Calculated properties

atomic I adsorbed on Si-terminated tetragonal MoSi2(112) precovered with 2.4 (CH3)3CN per nm² (1.65 nm² cell) was studied in rev-vdW-DF2, where its nearest-neighbour I_ads–Si_surf distance equals 2.67 Å.